crystal & symmetry & system & experimental value & theory & remark & result \\
\hline
HP3-silicon(IV) sulfide & - & -1.5% [100] uniaxial strain & - & DFT (PBEsol) & - & frequency of the lowest Γ-point optical mode (negative values denote imaginary frequencies) 114.8 cm⁻¹ \\
hcp titanium & - & ε_biax = +0.8% in the (0001) plane & - & DFT (PBEsol) & - & frequency of the lowest Γ-point optical mode (negative values denote imaginary frequencies) 129.3 cm⁻¹ \\
zinc-blende HgSe & F-43m & +1.2% biaxial strain in the (001) plane & - & DFT-LDA & - & frequency of the lowest Γ-point optical mode (negative values denote imaginary frequencies) 132.0 cm⁻¹ \\
tetragonal Li2HgSiTe4 & I-42m, no. 121 & - & - & DFT (PBEsol) & - & frequency of the lowest Γ-point optical mode (negative values denote imaginary frequencies) 30.51 cm⁻¹ \\
monoclinic ordered Sc0.625Al0.375N & C2/m, no. 12 & - & - & PET-OMat-S (machine-learned potential) & - & frequency of the lowest Γ-point optical mode (negative values denote imaginary frequencies) 172.2 cm⁻¹ \\
graphite (carbon) & P6_3/mmc, no. 194 & ε_biax = +1% in the (0001) plane & - & DFT-LDA & - & frequency of the lowest Γ-point optical mode (negative values denote imaginary frequencies) 45.44 cm⁻¹ \\
tetragonal intermetallic TiTaRu2 & P4/mmm, no. 123 & - & - & MACE-MPA-0 (machine-learned potential) & - & frequency of the lowest Γ-point optical mode (negative values denote imaginary frequencies) 99.40 cm⁻¹ \\
orthorhombic intermetallic MnFe2Ir4Ni5 & Pmmm, no. 47 & - & - & PET-OMat-S (machine-learned potential) & - & frequency of the lowest Γ-point optical mode (negative values denote imaginary frequencies) 77.48 cm⁻¹ \\
rhombohedral ordered Ge0.25Si0.75 & R3m, no. 160 & ε_biax = +1% in the (0001) plane & - & GFN1-xTB (tight binding) & - & frequency of the lowest Γ-point optical mode (negative values denote imaginary frequencies) 79.56 cm⁻¹ \\
rhombohedral ordered W0.8Mo0.2 & R-3m, no. 166 & - & - & EAM (force field) & - & frequency of the lowest Γ-point optical mode (negative values denote imaginary frequencies) 144.5 cm⁻¹ \\
layered hexagonal aluminium nitride & - & ε_biax = -0.75% in the (10-10) plane & unstrained AlN (P63mc): electronic permittivity 4.6; unstrained AlN (wurtzite, P63mc): refractive index 2.15 (300 K, infrared) & r2SCAN meta-GGA & - & frequency of the lowest Γ-point optical mode (negative values denote imaginary frequencies) 298.8 cm⁻¹; orientationally averaged electronic relative permittivity εr,∞ 4.288; zero-frequency electronic refractive index (directional average) 2.071 \\
Sn2GeSe6 & P-31m & -1.2% biaxial strain in the (0001) plane & - & r2SCAN+D3(BJ) & - & frequency of the lowest Γ-point optical mode (negative values denote imaginary frequencies) 57.88 cm⁻¹ \\
orthorhombic CoAuSi2 (cobalt gold silicide) & Pmn2_1, no. 31 & - & - & SevenNet-0 (machine-learned potential) & doubtful: it relaxed to a cell whose proportions differ from the given one's by over 8% & frequency of the lowest Γ-point optical mode (negative values denote imaginary frequencies) 54.52 cm⁻¹ \\
tetragonal BaCaTiSnO6 & I-4, no. 82 & - & - & SevenNet-0 (machine-learned potential) & - & frequency of the lowest Γ-point optical mode (negative values denote imaginary frequencies) -85.39 cm⁻¹ \\
Sc2GaAl2N5 & R-3m & on the lattice of Sc2InAl2N5 & - & DFT (PBEsol) & - & frequency of the lowest Γ-point optical mode (negative values denote imaginary frequencies) 81.29 cm⁻¹; orientationally averaged electronic relative permittivity εr,∞ 8.774; zero-frequency electronic refractive index (directional average) 2.962 \\
MgScGaO4 & Imma & - & - & DFT (PBEsol) & - & frequency of the lowest Γ-point optical mode (negative values denote imaginary frequencies) 120.6 cm⁻¹; orientationally averaged electronic relative permittivity εr,∞ 3.912; zero-frequency electronic refractive index (directional average) 1.978 \\
GeSi7 & Pmm2 & +1.5% shear strain between [100] and [010] & - & PET-OMAD-S (machine-learned potential) & - & frequency of the lowest Γ-point optical mode (negative values denote imaginary frequencies) 100.2 cm⁻¹ \\
cubic BaCaHfTiO6 & F-43m, no. 216 & - & - & r2SCAN meta-GGA & - & frequency of the lowest Γ-point optical mode (negative values denote imaginary frequencies) -160.0 cm⁻¹ \\
tetragonal SnZn3Se4 (tin zinc selenide) & P4/mmm, no. 123 & - & - & PET-OMat-S (machine-learned potential) & - & frequency of the lowest Γ-point optical mode (negative values denote imaginary frequencies) -87.87 cm⁻¹ \\
trigonal strontium cerium oxide & P3m1, no. 156 & ε_biax = +0.8% in the (0001) plane & - & DFT (PBE) & - & frequency of the lowest Γ-point optical mode (negative values denote imaginary frequencies) 106.4 cm⁻¹; orientationally averaged electronic relative permittivity εr,∞ 5.763; zero-frequency electronic refractive index (directional average) 2.401 \\
trigonal CdZnSeTe & P3m1, no. 156 & -4.5% [1-100] uniaxial strain & - & DFT (PBE) & - & frequency of the lowest Γ-point optical mode (negative values denote imaginary frequencies) 36.85 cm⁻¹ \\
cubic ordered MgTe0.25Se0.75 & P-43m, no. 215 & - & - & PET-OMat-S (machine-learned potential) & - & frequency of the lowest Γ-point optical mode (negative values denote imaginary frequencies) 65.27 cm⁻¹ \\
cubic Zn4WO7 (zinc tungsten oxide) & F-43m, no. 216 & - & - & PET-MAD-S 1.6 (machine-learned potential) & - & frequency of the lowest Γ-point optical mode (negative values denote imaginary frequencies) 69.94 cm⁻¹ \\
orthorhombic TaVO4 (tantalum vanadium oxide) & Cmmm, no. 65 & - & - & DFT (PBE) & - & frequency of the lowest Γ-point optical mode (negative values denote imaginary frequencies) 68.93 cm⁻¹ \\
trigonal Cu2GaAlO4 (copper gallium aluminum oxide) & P-3m1, no. 164 & +3% equibiaxial strain in (0001), other strain components zero & - & DFT (PBE) & - & frequency of the lowest Γ-point optical mode (negative values denote imaginary frequencies) 64.92 cm⁻¹ \\
low cristobalite (silicon(IV) oxide) & - & under 6 GPa pressure & - & DFT (PBEsol) & - & frequency of the lowest Γ-point optical mode (negative values denote imaginary frequencies) 89.78 cm⁻¹ \\
Ge3S2Se & I4/mmm & - & - & DFT (PBEsol) & - & frequency of the lowest Γ-point optical mode (negative values denote imaginary frequencies) -93.15 cm⁻¹ \\
hexagonal cadmium(II) telluride & - & - & - & PET-OMAD-S+D3(BJ) (machine-learned potential) & - & frequency of the lowest Γ-point optical mode (negative values denote imaginary frequencies) 24.05 cm⁻¹ \\
trigonal ordered Sn0.25Ge0.75 & P-3m1, no. 164 & +4.5% equibiaxial strain in (0001), other strain components zero & - & PET-OMAD-S (machine-learned potential) & - & frequency of the lowest Γ-point optical mode (negative values denote imaginary frequencies) 35.21 cm⁻¹ \\
R8 elemental silicon & R-3, no. 148 & under 7.5 GPa pressure & - & RPBE & - & frequency of the lowest Γ-point optical mode (negative values denote imaginary frequencies) 107.4 cm⁻¹ \\
trigonal ordered Ge0.625Si0.375 & P3m1, no. 156 & ε_biax = +0.5% in the (0001) plane & - & DFT (PBE) & - & frequency of the lowest Γ-point optical mode (negative values denote imaginary frequencies) 56.35 cm⁻¹ \\
Co2Cu3Al2 & R3m & - & - & EAM (force field) & - & frequency of the lowest Γ-point optical mode (negative values denote imaginary frequencies) 37.53 cm⁻¹ \\